How well do first-principles methods describe Bi6SnTe10 (R-3m)?

Formation energy
- calculated, r2SCAN+rVV10: -0.273 eV/atom
- measured: -338.6 kJ/mol, or -0.2064 eV/atom (formation enthalpy, 298 K, EMF)